First-principles data

amorphous In-Zn oxide (In:Zn = 1:1), O atom (bonded to 3 Zn; to 1 In and 3 Zn without the defect; 3.11 Å from the defect) at interstitial H (charge -1; as a hydroxyl; nearest metals Zn at 2.7 Å, In at 2.7 Å, In at 2.8 Å, Zn at 2.8 Å and In at 3.0 Å); r²SCAN (remark: such values missed their lab check; a learned potential made the glass; it may ionize in a larger cell; metals trap two of the electrons, and in HSE06 such forms are almost never as stable as charge +1; includes a lasting rearrangement of the glass); nuclear quadrupole coupling constant C_Q of ¹⁷O: 3.37 MHz; EFG tensor asymmetry: 0.78
CaHfO$_{3}$ crystallized in a perovskite lattice, (001)-oriented film under -3% biaxial strain, space group P21/m, pseudocubic setting with a ≤ b; PBEsol on r²SCAN+rVV10 geometries (remark: not checked against measurements); ⟨Z*$_{aa}$⟩ of Ca: 2.43 e; average Born effective charge of Ca along the b axis: 2.33 e; average c-axis Born charge of calcium: 2.48 e; ⟨Z*$_{aa}$⟩ of Hf: 5.71 e; average Born effective charge of Hf along the b axis: 5.57 e; average c-axis Born charge of hafnium: 5.53 e
Cu [Fm-3m], Cl-O pair (Cl on Cu's site and interstitial O), 108-site supercell, 3.02 Å apart, sharing no host neighbours, O beside 6 Cu; PBEsol on rescaled r²SCAN geometries (remark: not checked against measurements); binding energy of the complex (positive if association is favoured): 0.380 eV
SiO$_{2}$-on-Si(001) system compressed by 1.5% along both in-plane axes, Si atom (bonded to 3 O at 1.63 to 1.64 Å and 1 Si at 2.43 Å; 1.4 Å into the amorphous SiO2 from the interface) in a stack; HSE06 ΔSCF (remark: atoms' shifts narrowly missed their lab check; one small model of the interface; the frozen core made Si's shifts 12% too large in test molecules; includes this model's interface dipole); Si 2p BE shift (reference: mean Si⁰ peak position inside the Si layer): 3.12 eV
gaseous TiF4(C2H4)⁺, doublet, in loosely held pieces, cation of: (ethylene)tetrafluorotitanium; ωB97X-D3(BJ); Hirshfeld charge q(Ti): 0.89 e; minimum Hirshfeld charge on a single F atom: -0.18 e; highest q$_{Hirshfeld}$ among the F atoms: -0.17 e; Hirshfeld spin population on the Ti atom: 0.01; lowest integrated spin density on a single F atom (Hirshfeld partitioning): 0.00; maximum Hirshfeld N$_{α}$ − N$_{β}$ on one F atom: 0.06
Ga$_{2}$O$_{3}$ in the amorphous phase, O atom (bonded to 3 Ga; 3.80 Å from the defect) at interstitial H (charge +1; as a hydroxyl; nearest metals Ga at 2.4 Å, Ga at 2.5 Å, Ga at 2.7 Å, Ga at 3.1 Å and Ga at 3.3 Å); r²SCAN (remark: not checked against measurements; a learned potential made the glass; includes a lasting rearrangement of the glass; without the cell's charged background, about 0.2 eV higher per unit of positive charge; with the core hole its sign may differ); O 1s binding energy shift in the initial-state approximation, relative to the O mean in the pristine film: -0.38 eV; initial-state chemical shift of the O 1s XPS binding energy from the same atom's defect-free value: -0.01 eV
unsupported 8-cation-layer HfO$_{2}$ (110) slab cleaved from the monoclinic P21/c phase, after replacement of 1 O with 1 NH per 38 Å² on each of the two surfaces; r²SCAN+rVV10 (remark: the same calculation in HSE06 missed its lab check; sensitive to the arrangement of H; the k-mesh can miss a band edge); ionisation potential from the bulk valence band maximum averaged over the two faces: 5.91 eV
niobium trialuminide [#139], N$_{\mathrm{i}}$ defect, D0_22 structure; LAK + defect scattering theory (remark: not checked against measurements; only the initial slope, as a whole at.% may add far less); isotropic average of the dilute-limit defect resistivity per at.%: 96.7 μΩ cm per at.%
initially bare RuAl(110), after adsorbing 12.0 I per nm², reaction I(g) → I(surface), 1.00 nm² cell; RPBE//r²SCAN+rVV10 (remark: r2SCAN+rVV10 missed its lab check; a rebuilt layer, which a real surface needn't reach; r2SCAN+rVV10's magnetism here may be an artefact); mean differential reaction energy over the range from zero to this coverage: -1.66 eV
gas-phase dissociative electron attachment e⁻ + MgCl(NEt2) → Mg(NEt2) + Cl⁻; PBE0-D3(BJ)//ωB97X-D3(BJ) (remark: not checked against measurements); thermochemical threshold E$_{th}$(0 K): 1.27 eV
HNMe2 adsorbed on bare AlN(10-10), 1.08 intact molecules per nm²; HSE06-D3//r²SCAN+rVV10 (remark: not checked against measurements); energy of adsorption, negative when adsorption is favorable: -2.33 eV
diamond cubic elemental silicon [#227], S$_{\mathrm{Si}}$–V$_{\mathrm{Si}}$ complex, M$_{tot}$ = 1 μ_B at q = +1, M$_{tot}$ = 0 μ_B at q = 0; DD-r²SCAN (remark: the spin is unsure; a lower electronic state was found; other motions may carry the capture; the carrier moves to other atoms on the way, and a lower barrier may exist; such barriers missed their lab check, and real ones can be far lower); nonradiative hole capture barrier in the Marcus approximation, charge state 0 before capture: 0.09 eV
a Si dangling bond (backed by three N) near the interface of Si3N4 on the polar faces of GaN, 1.0 Å into the amorphous Si3N4 from interface 2, the N face, (000-1), of GaN against Si3N4, total charge 0, reaction: Si• + HF → Si-F + H; r²SCAN+rVV10 + transition-state theory with a kT/h prefactor (remark: one path at one site in one model; the released atom ends up bonded, not free; not checked against measurements); lg(k$_{f}$/s⁻¹), ZPE-corrected, at 125 °C: 9.6; lg(k$_{f}$/s⁻¹), ZPE-corrected, at 400 °C: 11.2
clean Co(0001), ordered monolayer of the thiol C11H24OS (R-SH → RS* + ½ H2, R = 11-hydroxyundecyl), coverage 5.44 molecules nm⁻², 2 per surface cell; rev-vdW-DF2 (remark: this kind of calculation missed its lab check; such tilts were far too large); average tail tilt angle from the surface normal: 23.5 degrees
two-atom system of uncharged K and Rh in free space, b = 0 trajectory on the lowest electronic state found, as a function of relative translational energy; scalar-relativistic ωB97M-V (remark: not checked against measurements); distance of closest approach at 1000 eV: 0.575 Å; distance of closest approach at 3000 eV: 0.3928 Å
S-substituted SnO$_{2}$ (P42/mnm, O-site dopant fraction x = 2.08%, N_S = 1.1×10²¹ cm⁻³), periodic array of neutral dopants, at the undoped r2SCAN lattice, a competing form, site symmetry mm2; r²SCAN (remark: not checked against measurements); energy relative to the preferred form with site symmetry m: 0.07 eV; interatomic distance from S averaged over its first nearest neighbors (1NN): 2.302 Å; minimum nearest-neighbour distance of S: 2.282 Å; maximum nearest-neighbour distance of S: 2.312 Å; displacement Δr of S relative to the host lattice site: 0.08 Å